DFT results

formula, symmetry, system, functional, result, observed
V2RuAg, "P4/mmm, No. 123", -, r2SCAN, ρ 8.86 g/cm³; formation energy with respect to competing phases 131 meV atom⁻¹; E_coh per atom 4.78 eV atom⁻¹; electronic DOS g(EF) 0.64 per eV per atom, -
Cr2CoGa, F-43m, -, r2SCAN, ρ 7.63 g/cm³; formation energy with respect to competing phases 85 meV atom⁻¹; E_coh per atom 3.64 eV atom⁻¹; electronic DOS g(EF) 0.52 per eV per atom, -
Sr2ThSe4, "Pbam, No. 55", -, r2SCAN, ρ 5.46 g/cm³; E_coh per atom 5.03 eV atom⁻¹, -
In2Ge3N4, "P21/m, No. 11", -, r2SCAN, ρ 6.05 g/cm³; formation energy with respect to competing phases 32 meV atom⁻¹; E_coh per atom 4.05 eV atom⁻¹; electronic DOS g(EF) 0.11 per eV per atom, -
Sc3Cu5, "P21, No. 4", spin-unpolarized, r2SCAN, ρ 6.03 g/cm³; E_coh per atom 4.16 eV atom⁻¹; electronic DOS g(EF) 0.612 per eV per atom, -
Cr7Ge, "R-3m, No. 166", -, r2SCAN, ρ 6.95 g/cm³; formation energy with respect to competing phases 20 meV atom⁻¹; E_coh per atom 3.52 eV atom⁻¹; electronic DOS g(EF) 0.33 per eV per atom, -
NbCrP3, P4/nmm, -, r²SCAN+rVV10, ρ 5.36 g/cm³; formation energy with respect to competing phases 178 meV atom⁻¹; E_coh per atom 4.77 eV atom⁻¹; electronic DOS g(EF) 0.42 per eV per atom, -
Mg4CoFe10O20, C2/c, -, r²SCAN+U, ρ 4.65 g/cm³; formation energy with respect to competing phases 7 meV atom⁻¹, -
Sr3Nb2CS4, "P2/m, No. 10", -, r2SCAN, ρ 4.29 g/cm³; formation energy with respect to competing phases 72 meV atom⁻¹; E_coh per atom 5.56 eV atom⁻¹; electronic DOS g(EF) 0.16 per eV per atom, -
Hf2V5Ni3, "Cmcm, No. 63", -, r2SCAN, ρ 9.27 g/cm³; formation energy with respect to competing phases 104 meV atom⁻¹; E_coh per atom 5.17 eV atom⁻¹; electronic DOS g(EF) 0.82 per eV per atom, -
Ba2NiGe2P5, "P-1, No. 2", -, r2SCAN, ρ 4.45 g/cm³; formation energy with respect to competing phases 80 meV atom⁻¹; E_coh per atom 3.99 eV atom⁻¹; electronic DOS g(EF) 0.25 per eV per atom, -
AlN, "Pm-3n, No. 223", -, r2SCAN, ρ 2.70 g/cm³; formation energy with respect to competing phases 134 meV atom⁻¹; E_coh per atom 5.69 eV atom⁻¹, "AlN (P63mc): cohesive energy 5.76 eV per atom (heats of formation); AlN (phase not stated): density 3.26 g/cm³ (298 K, hexagonal)"
LaMg3N3, P2/c, -, r2SCAN, ρ 4.32 g/cm³; formation energy with respect to competing phases 64 meV atom⁻¹; E_coh per atom 4.38 eV atom⁻¹, -
RhVS3, "P3m1, No. 156", -, r²SCAN+rVV10, ρ 5.14 g/cm³; formation energy with respect to competing phases 137 meV atom⁻¹; E_coh per atom 4.81 eV atom⁻¹; electronic DOS g(EF) 0.06 per eV per atom, -
CdGaAsO, "P2, No. 3", -, r²SCAN+rVV10, ρ 6.00 g/cm³; formation energy with respect to competing phases 164 meV atom⁻¹; E_coh per atom 3.44 eV atom⁻¹; electronic DOS g(EF) 0.02 per eV per atom, -
Cs3Cd2VS6, "C2/c, No. 15", -, r²SCAN+rVV10, ρ 3.77 g/cm³; formation energy with respect to competing phases 93 meV atom⁻¹; E_coh per atom 3.50 eV atom⁻¹, -
AlVSiBO6, "C2, No. 5", -, r²SCAN+U, ρ 3.97 g/cm³, -
Ba2GaSe3, "Pma2, No. 28", -, r2SCAN, ρ 4.48 g/cm³; formation energy with respect to competing phases 17 meV atom⁻¹; E_coh per atom 4.23 eV atom⁻¹, -
RuB, P-6m2, no spin, r2SCAN, ρ 9.24 g/cm³; E_coh per atom 6.60 eV atom⁻¹; electronic DOS g(EF) 0.252 per eV per atom, -
LaInGa2O6, C2/c, -, r²SCAN+rVV10, ρ 6.17 g/cm³; formation energy with respect to competing phases 9 meV atom⁻¹; E_coh per atom 5.53 eV atom⁻¹, -
RbAu, "Cmcm, No. 63", -, r2SCAN, ρ 6.51 g/cm³; formation energy with respect to competing phases -14 meV atom⁻¹; E_coh per atom 2.40 eV atom⁻¹, "RbAu (CsCl type, Pm-3m): density 6.78 g/cm³"
SrSc2TiS6, "P21/c, No. 14", -, r2SCAN, ρ 3.25 g/cm³; formation energy with respect to competing phases 96 meV atom⁻¹; E_coh per atom 5.20 eV atom⁻¹, -
(H3O)Fe2O(AsF6)4F, Pmc21, -, r²SCAN+U+rVV10, ρ 3.55 g/cm³; formation energy with respect to competing phases 25 meV atom⁻¹, -
V2WO7, P-1, -, r²SCAN+U+rVV10, ρ 6.29 g/cm³; formation energy with respect to competing phases 20 meV atom⁻¹, "V2WO7 (monoclinic, C2): density 5.41 g/cm³ (directly measured, not X-ray)"